Simulation summary

Mo2W5Nb (I4/mmm, tetragonal) by HSE06 -> density of states within about 0.4 eV of the Fermi level 0.342 states/eV per atom
SnSr2, (001)-oriented film, approximately 10 Å thick, with Ba on the outermost Sr sites by HSE06 -> ionization potential 2.34 eV